{"compound": "amorphous In-Ga-Zn-O (In:Ga:Zn = 2:1:1)", "system": "In atom (neighbours O at 2.06, 2.07, 2.09, 2.15 and 2.19 Å; nearest metal In at 3.08 Å; 4.14 Å from the defect) at an O vacancy holding one H (charge 0; as H on metal; the missing O was bonded to 1 In, 1 Ga and 1 Zn; nearest metals Zn at 2.0 Å, Ga at 2.2 Å, In at 2.2 Å, Ga at 3.0 Å and Zn at 3.5 Å)", "method": "DFT-r2SCAN", "remark": "not checked against measurements; a learned potential made the glass; the structure isn't a minimum in HSE06; it may ionize in a larger cell; this method's Ga and In couplings were 30 to 70% too small in two measured radicals; the isotropic part lacks core polarization; this form is never the stable one in HSE06", "¹¹⁵In Fermi contact hyperfine coupling [MHz]": 83.8, "¹¹⁵In A-tensor principal value (smallest by absolute value) [MHz]": 81.1, "¹¹⁵In A-tensor principal value (middle by absolute value) [MHz]": 81.5, "A_max(¹¹⁵In) (hyperfine principal value of largest magnitude) [MHz]": 88.8}
{"compound": "low-density amorphous InGaZnO4 (5.24 g/cm³)", "system": "In atom (neighbours O at 2.10, 2.15, 2.18, 2.27 and 2.33 Å; nearest metal Ga at 2.92 Å; 2.03 Å from the defect) at an O vacancy (charge +1; the missing O was bonded to 2 In and 1 Zn; nearest metals In at 2.0 Å, In at 2.0 Å, Zn at 2.2 Å, Zn at 3.1 Å and Ga at 3.1 Å)", "method": "DFT-r2SCAN", "remark": "not checked against measurements; a learned potential made the glass; this method's Ga and In couplings were 30 to 70% too small in two measured radicals; the isotropic part lacks core polarization; this form is never the stable one in HSE06", "¹¹⁵In Fermi contact hyperfine coupling [MHz]": 975, "¹¹⁵In A-tensor principal value (smallest by absolute value) [MHz]": 941, "¹¹⁵In A-tensor principal value (middle by absolute value) [MHz]": 943, "A_max(¹¹⁵In) (hyperfine principal value of largest magnitude) [MHz]": 1042}